Calculated properties

HfO2 (space group Pca21), In on Hf's site / PBE0 (remark: some electrons of In_Hf(-3) may be the host's own; the host may rearrange around In_Hf(-3)) / metastable transition level above valence band (-2/-3) 5.65 eV